First-principles data

r2SCAN predicts that In3Ga3As4P2 (P3m1) has a formation energy of -0.39 eV atom⁻¹.
HSE06 predicts that In3Ga2As5 (R3m) (remark: doubtful: it includes the strain energy of another functional's geometry) has a formation energy of -0.37 eV atom⁻¹.